Computed values

compound  case  theory  remark  result
amorphous In-Ga mixed oxide with a molar In-to-Ga ratio of 1:1  Ga atom (bonded to 5 O; 4.00 Å from the defect) at interstitial H (charge -1; as a hydroxyl; nearest metals Ga at 2.5 Å, In at 2.7 Å, Ga at 2.8 Å, In at 3.1 Å and Ga at 3.3 Å)  r2SCAN meta-GGA  such values missed their lab check; a learned potential made the glass; it may ionize in a larger cell; metals trap two of the electrons, and in HSE06 such forms are almost never as stable as charge +1; includes a lasting rearrangement of the glass  C_Q (e²qQ/h) of ⁷¹Ga -8.3 MHz; electric field gradient asymmetry parameter 0.39
low-density a-InGaZnO₄ (ρ = 4.75 g/cm³)  Ga atom (bonded to 4 O at 1.81 to 1.91 Å), undefected host, quenched structure no. 3  LAK on r2SCAN geometries  such values missed their lab check; a learned potential made the glass  C_Q (e²qQ/h) of ⁷¹Ga 23.8 MHz
amorphous Ga2O3  Ga atom (bonded to 4 O; 3.07 Å from the defect) at an O vacancy (charge +2; the missing O was bonded to 3 Ga; nearest metals Ga at 2.1 Å, Ga at 2.1 Å, Ga at 2.3 Å, Ga at 2.7 Å and Ga at 3.1 Å)  HSE06 on r2SCAN geometries  such values missed their lab check; a learned potential made the glass  C_Q (e²qQ/h) of ⁷¹Ga -20.3 MHz
amorphous In-Ga oxide (In:Ga = 1:5)  Ga atom (neighbours O at 1.89, 1.92, 2.01 and 2.08 Å; H at 1.53 Å; nearest metal Ga at 2.77 Å; 1.53 Å from the defect) at an O vacancy holding two H (charge 0; as two H on metals; the missing O was bonded to 3 Ga; nearest metals Ga at 2.0 Å, Ga at 2.0 Å, Ga at 2.5 Å, Ga at 3.2 Å and Ga at 3.6 Å)  LAK on r2SCAN geometries  such values missed their lab check; a learned potential made the glass  C_Q (e²qQ/h) of ⁷¹Ga -34.3 MHz; electric field gradient asymmetry parameter 0.20